Computed values

According to HSE06, a Sr_B center in zinc blende BP has a distance between Sr and its nearest neighbor P in the +1 charge state of 2.44 Å, a Sr displacement from the ideal lattice site, charge state +1 of 0.86 Å, a distance between Sr and its nearest neighbor P in the 0 charge state of 2.48 Å, a Sr displacement from the ideal lattice site, charge state 0 of 0.85 Å, a distance between Sr and its nearest neighbor P in the -1 charge state of 2.52 Å and a Sr displacement from the ideal lattice site, charge state -1 of 0.84 Å.